When V4Nb2MoWTe16 [Amm2] is calculated with PET-OMat-S (machine-learned potential) (remark: doubtful: it includes the strain energy of another functional's geometry), the energy of mixing from V2NbMoTe8 and V2NbWTe8 in the Pmm2 structure is 1.165 meV/atom.